Simulation summary

compound	symmetry	theory	result
Cs2K3NaBr6	C2/m	r²SCAN+rVV10	electron DOS effective mass 0.38 m_e; effective density of states in the conduction band at 300 K 5.9e+18 per cm³; energy separation to the next conduction band 1.63 eV; hole effective mass 8.6 m_e; valence-band density-of-states effective mass 8.2 m_e; effective density of states in the valence band at 300 K 5.9e+20 per cm³
tetragonal Ba$_{2}$AgO$_{2}$Cl$_{2}$	I4/mmm, no. 139	DFT-r2SCAN	Bader volume averaged over Ag sites 15.2 Å3; Bader volume averaged over Ba sites 24.2 Å3; Bader volume averaged over O sites 13.2 Å3; Bader volume averaged over Cl sites 30.0 Å3
UBr₂F	R3m	r²SCAN+rVV10	ΔH$_{f}$ -2.53 eV per atom
monoclinic RbHTeOF$_{4}$	C2/c, no. 15	DFT-r2SCAN	4p orbital population per Rb atom (occupied states) 6.0; occupied Rb 4p band centre relative to the VBM -7.74 eV; 1s orbital population per H atom (occupied states) 0.3; occupied H 1s band centre relative to the VBM -6.03 eV; 5s orbital population per Te atom (occupied states) 1.5; occupied Te 5s band centre relative to the VBM -7.55 eV
monoclinic Li$_{4}$Yb$_{3}$Ge$_{2}$N$_{6}$	C2/m, no. 12	DFT-r2SCAN	Yb 5d contribution to N(E$_{F}$) in states per eV per Yb atom 0.011; Yb 4f contribution to N(E$_{F}$) in states per eV per Yb atom 0.46; Ge 4s contribution to N(E$_{F}$) in states per eV per Ge atom 0.001; Ge 4p contribution to N(E$_{F}$) in states per eV per Ge atom 0.001; N 2p contribution to N(E$_{F}$) in states per eV per N atom 0.005
monoclinic NbVWMo$_{2}$	P2$_{1}$/m, no. 11	DFT-r2SCAN	stiffness matrix element C$_{11}$ 383 GPa; stiffness matrix element C$_{12}$ 170 GPa; stiffness matrix element C$_{13}$ 182 GPa; stiffness matrix element C$_{22}$ 359 GPa; stiffness matrix element C$_{23}$ 208 GPa; stiffness matrix element C$_{33}$ 351 GPa
tetragonal Ba$_{9}$Ge$_{4}$O	I4/m, no. 87	DFT-r2SCAN	stiffness matrix element C$_{16}$ 1.6 GPa
cubic Ta$_{2}$Ru$_{6}$C	Fm$\bar{3}$m, no. 225	DFT-r2SCAN	mean net atomic charge of Ta from Bader analysis 1.47 e; mean net atomic charge of Ru from Bader analysis -0.35 e; mean net atomic charge of C from Bader analysis -0.84 e
tetragonal La$_{2}$Pd$_{3}$Ga$_{4}$Ge	P$\bar{4}$m2, no. 115	DFT-r2SCAN	bandwidth of hyperbolic dispersion 0.00 eV; average interband dielectric loss factor ε″ over the 800–2500 nm band 40
Ta2VS6	C2/m	r²SCAN+rVV10	mean net atomic charge of Ta from Bader analysis 2.12 e; mean net atomic charge of V from Bader analysis 1.43 e; mean net atomic charge of S from Bader analysis -0.95 e
monoclinic FeNi$_{6}$Al$_{3}$	P2$_{1}$/m, no. 11	DFT-r2SCAN	3d orbital population per Fe atom (occupied states) 6.6; E$_{F}$-referenced center of mass of the occupied Fe 3d partial DOS -3.61 eV; 3d orbital population per Ni atom (occupied states) 8.9; E$_{F}$-referenced center of mass of the occupied Ni 3d partial DOS -2.21 eV; 3p orbital population per Al atom (occupied states) 2.5; E$_{F}$-referenced center of mass of the occupied Al 3p partial DOS -4.36 eV
monoclinic Ba$_{2}$CePuO$_{6}$	P2$_{1}$/c, no. 14	DFT-r2SCAN	magnetization M 0.40 μB per atom